| crystal | case | functional | remark | mean ICOHP of the intact back bonds to Ge, Si before the modification (surface Ge bonded to 1 H of the added atoms) [eV] | mean ICOHP of the intact back bonds to Ge, Si after the modification (surface Ge bonded to 1 H of the added atoms) [eV] |
|---|---|---|---|---|---|
| initially bare Si0.5Ge0.5(100)-p(2×2) with buckled dimers after adsorption of 3.3 H per nm² | 1.23 nm² cell | r2SCAN+rVV10 | from a provisional projection; one random arrangement of the alloy | -4.79 | -5.14 |